Calculated properties

NiScLaP$_{2}$ (space group #186) / DFT (r2SCAN) (remark: doubtful: the average over energy may be far from the value at the Fermi level itself, and can even change the other way) / density of states within about 0.4 eV of the Fermi energy 0.201 states/eV per atom
Zr2TaSe6 (space group P-1), As substituting for Se (next to 2 Ta and 1 Zr), 1 in 24 / rVV10 / density of states within about 0.4 eV of the Fermi energy 0.336 states/eV per atom
Pt$_{6}$Ba$_{2}$BSb (space group #166) / DFT (r2SCAN) / density of states within about 0.4 eV of the Fermi energy 0.418 states/eV per atom
Mg2Zn3Al (space group R-3m) / DFT (r2SCAN) / density of states within about 0.4 eV of the Fermi energy 0.306 states/eV per atom
Si4CGe3 (space group Pmm2), Bi substituting for Si (site 8 of 8), 12.5% Bi / DFT (PBEsol) / density of states within about 0.4 eV of the Fermi energy 0.231 states/eV per atom
Al$_{2}$Zr$_{8}$C$_{3}$N$_{3}$ (space group #164), $\mathrm{P_{C}}$ defect (site 1 of 2), site fraction 1/9 / DFT (PBEsol) / density of states within about 0.4 eV of the Fermi energy 0.303 states/eV per atom
Au$_{2}$Nb$_{5}$ (space group #139) / v2-sregTM / density of states within about 0.4 eV of the Fermi energy 0.919 states/eV per atom
Mo$_{2}$Sb$_{3}$ (space group #12), $\mathrm{Bi_{Sb}}$ defect (site 3 of 3), site fraction 1/18 / hybrid DFT (HSE06) (remark: doubtful: the average over energy may be far from the value at the Fermi level itself, and can even change the other way) / density of states within about 0.4 eV of the Fermi energy 0.327 states/eV per atom